HSEsol gives Li2SeBr6 (space group P42/mnm) a calculated bandgap energy of 2.30 eV.